K_i diffusion in theta-Al2O3 (path: the lowest for long-range travel along one line, charge +1) was studied in DFT (PBEsol) (remark: not checked against measurements), where its lowest eigenvalue of the saddle-point elastic dipole tensor relative to the orientation-averaged ground state (positive for lattice expansion) equals -22.1 eV, its middle eigenvalue of ΔP = P_saddle − ⟨P_ground state⟩, with ⟨ ⟩ the average over orientations (positive for lattice expansion) equals 8.5 eV and its max. principal value of the migration dipole tensor, transition state minus orientational average of the ground state (> 0 for expansion) equals 16.7 eV.
Within HSE06 hybrid DFT, Pd_i diffusion in cubic BAs (path: the lowest for long-range travel, charge 0) (remark: not checked against measurements) is found to have a lowest eigenvalue of the saddle-point elastic dipole tensor relative to the orientation-averaged ground state (positive for lattice expansion) of -2.6 eV, a middle eigenvalue of ΔP = P_saddle − ⟨P_ground state⟩, with ⟨ ⟩ the average over orientations (positive for lattice expansion) of -0.6 eV and a max. principal value of the migration dipole tensor, transition state minus orientational average of the ground state (> 0 for expansion) of 1.4 eV.
Within HSE06 hybrid DFT, As_i diffusion in rhombohedral LaAlO3 (path: the lowest for long-range travel, charge -1) (remark: rough, as the host's stress is far from linear; depends on the cell's size; a rival form or path lies close; not checked against measurements) is found to have a lowest eigenvalue of the saddle-point elastic dipole tensor relative to the orientation-averaged ground state (positive for lattice expansion) of 0.5 eV, a middle eigenvalue of ΔP = P_saddle − ⟨P_ground state⟩, with ⟨ ⟩ the average over orientations (positive for lattice expansion) of 14.3 eV and a max. principal value of the migration dipole tensor, transition state minus orientational average of the ground state (> 0 for expansion) of 15.1 eV.
Within HSE06 hybrid DFT, Cu_i diffusion in zircon (ZrSiO4) (path: the lowest for long-range travel along one line, charge +2) (remark: the supercell may bias an open shell's anisotropy; not checked against measurements) is found to have a lowest eigenvalue of the saddle-point elastic dipole tensor relative to the orientation-averaged ground state (positive for lattice expansion) of -0.3 eV, a middle eigenvalue of ΔP = P_saddle − ⟨P_ground state⟩, with ⟨ ⟩ the average over orientations (positive for lattice expansion) of 1.5 eV and a max. principal value of the migration dipole tensor, transition state minus orientational average of the ground state (> 0 for expansion) of 2.0 eV.
Ag_i diffusion in cubic CaF2 (path: the lowest for long-range travel, charge +1) was studied in HSE06 hybrid DFT (remark: depends on the cell's size; an unconfirmed saddle; not checked against measurements), where its lowest eigenvalue of the saddle-point elastic dipole tensor relative to the orientation-averaged ground state (positive for lattice expansion) equals -1.2 eV, its middle eigenvalue of ΔP = P_saddle − ⟨P_ground state⟩, with ⟨ ⟩ the average over orientations (positive for lattice expansion) equals 8.2 eV and its max. principal value of the migration dipole tensor, transition state minus orientational average of the ground state (> 0 for expansion) equals 12.7 eV.
Within r2SCAN meta-GGA, Zn_i diffusion in cubic Sc2O3 (path: the lowest for long-range travel, charge +2) (remark: not checked against measurements) is found to have a lowest eigenvalue of the saddle-point elastic dipole tensor relative to the orientation-averaged ground state (positive for lattice expansion) of -1.4 eV, a middle eigenvalue of ΔP = P_saddle − ⟨P_ground state⟩, with ⟨ ⟩ the average over orientations (positive for lattice expansion) of 8.7 eV and a max. principal value of the migration dipole tensor, transition state minus orientational average of the ground state (> 0 for expansion) of 10.7 eV.
In_i diffusion in hexagonal GeO2 (path: the lowest for long-range travel along one line, charge +3) was studied in DFT (PBEsol) (remark: a rival form or path lies close; an unconfirmed saddle; not checked against measurements), where its lowest eigenvalue of the saddle-point elastic dipole tensor relative to the orientation-averaged ground state (positive for lattice expansion) equals -4.7 eV, its middle eigenvalue of ΔP = P_saddle − ⟨P_ground state⟩, with ⟨ ⟩ the average over orientations (positive for lattice expansion) equals -1.7 eV and its max. principal value of the migration dipole tensor, transition state minus orientational average of the ground state (> 0 for expansion) equals 4.7 eV.
Within DFT (PBEsol), Ga_i diffusion in alpha-BeO (path: the lowest for long-range travel within one plane, charge +1) (remark: a rival form or path lies close; not checked against measurements) is found to have a lowest eigenvalue of the saddle-point elastic dipole tensor relative to the orientation-averaged ground state (positive for lattice expansion) of -2.4 eV, a middle eigenvalue of ΔP = P_saddle − ⟨P_ground state⟩, with ⟨ ⟩ the average over orientations (positive for lattice expansion) of 3.4 eV and a max. principal value of the migration dipole tensor, transition state minus orientational average of the ground state (> 0 for expansion) of 10.0 eV.